First-principles data

With HSE06 hybrid DFT, we obtain for the C_i-N_i complex in Si (charge 0, spin 1/2, about Cs symmetry, nucleus: Si with 4 Si at 2.32 to 2.36 Å, 3.36 Å from the atom with the most spin, mean of 2 alike) (remark: the isotropic part lacks core polarization) a principal ²⁹Si hyperfine value (smallest in size) of -46.8 MHz, a principal ²⁹Si hyperfine value (middle in size) of -47.3 MHz and a principal ²⁹Si hyperfine value (largest in size) of -62.9 MHz.